Simulation summary

According to SevenNet-l3i5 (machine-learned potential), a neutral Cl vacancy in KCdBiCl6 in P312 (27-atom cell, from the pure elements) has a formation energy of 1.89 eV.

According to PET-MAD-S 1.6 (machine-learned potential), a neutral Pd monovacancy (next to 10 Ag and 2 Pd) in orthorhombic Pd₃Ag₅ in Cmmm (in the silver-rich limit, using a cell of 32 atoms) has a formation energy of 0.79 eV.

At the vdW-DF2 level, a neutral Ga monovacancy (site 4 of 5) in monoclinic ordered In₀.₃₇₅Ga₀.₆₂₅N in Pm (32 atoms per supercell, pure elements as reference) (remark: doubtful: it includes the strain energy of another functional's geometry) shows a formation energy of 6.44 eV.

According to r2SCAN+SOC, a neutral Ga monovacancy in tetragonal AuGa₂Se₄ in P4̄2m (28 atoms per supercell, pure elements as reference) (remark: doubtful: it includes the strain energy of another functional's geometry) has a formation energy of 2.58 eV.

According to DFT (r2SCAN), a neutral Pd vacancy in Nb3Pd in Pm-3n (32-atom cell, Nb-rich) has a formation energy of 3.09 eV.

At the r2SCAN+SOC level, a neutral Bi-on-Sc antisite defect (next to 1 As, 2 Bi and 3 Sb) in monoclinic Sc₄AsSb₂Bi in P2/m (32 atoms per supercell, pure elements as reference) shows a formation energy of 3.86 eV.

According to DFT (PBEsol), a neutral Co monovacancy (6-fold site) in tetragonal Co₅Se₈ in I4̄m2 (in the selenium-rich limit, using a cell of 26 atoms) has a formation energy of 0.89 eV.

According to hybrid DFT (HSE06), a neutral S monovacancy (site 4 of 4) in trigonal Cd₅HgS₄Se₂ in P3m1 (36 atoms per supercell, pure elements as reference) (remark: doubtful: it includes the strain energy of another functional's geometry) has a formation energy of 3.11 eV.